Calculated properties

r2SCAN gives interstitial H near the SiO2/GaN(1-100) interface (depth of 2.1 Å in amorphous SiO2 from interface 1, 1 O neighbor(s) in charge state +1, 1 Ga neighbor(s) in charge state -1) (remark: one site in one model; one charge is only metastable; the H stays a proton, with its electrons on the stack's own atoms; its depth differs with its charge; the same calculation in HSE06 missed its lab check) a trap energy E_T − E_V for the 0/-1 transition, with respect to the GaN valence band of 2.77 eV.